First-principles data

- CaSc2Rh3 (P4/mmm, tetragonal): r2SCAN reflectance at 450 nm 30 %, reflectance at 550 nm 50 %, reflectance at 633 nm 60 %, reflectance at 650 nm 61 %
- CaMgCuAl (C2/m, monoclinic): r2SCAN reflectance at 450 nm 69 %, reflectance at 550 nm 70 %, reflectance at 633 nm 71 %, reflectance at 650 nm 71 %
- Y3Cu2 (P4/mbm, tetragonal): r2SCAN reflectance at 450 nm 42 %, reflectance at 550 nm 50 %, reflectance at 633 nm 63 %, reflectance at 650 nm 63 %
- Nb4CuSi (P4/mcc, tetragonal): r2SCAN reflectance at 450 nm 54 %, reflectance at 550 nm 59 %, reflectance at 633 nm 60 %, reflectance at 650 nm 59 %